Simulation summary

At the r2SCAN meta-GGA level, LaScTa2O8 (C2, no. 5) ((100) biaxial strain, ε = -3%) shows a longest Sc–X distance (X = first-shell neighbor) of 2.553 angstrom and a lattice strain perpendicular to the (100) planes of 2.383 %.